Computed values

Crystal, System, Theory, Remark, Isotropic hyperfine coupling constant of ⁶⁷Zn [MHz], Axial hyperfine parameter b(⁶⁷Zn) (where A∥ = a + 2b) [MHz]
diamond cubic silicon, "Zn–Bi complex (ZnSi–BiSi), charge 0, spin 1/2, about Cs symmetry, nucleus: Zn with 3 Si at 2.33 to 2.44 Å and 1 Bi at 2.66 Å, part of the defect, 2.44 Å from the atom with the most spin", PBEsol on HSE06 geometries, probably depends on the cell's size; the isotropic part lacks core polarization, -4.86, 6.82
wurtzite zinc oxide, "vanadium at the Zn position, charge +1, spin 1, about C3v symmetry, nucleus: Zn with 4 O at 1.96 to 2.02 Å, 3.26 Å from the atom with the most spin, mean of 3 alike", PBEsol on HSE06 geometries, the isotropic part lacks core polarization, 5.55, 0.14